yttrium palladium germanide (Y<sub>5</sub>Pd<sub>4</sub>Ge<sub>6</sub>) [Immm, No. 71] by r²SCAN → real dielectric function ε<sub>1</sub>(633 nm) 8.6, dielectric loss factor ε″ at 633 nm wavelength 18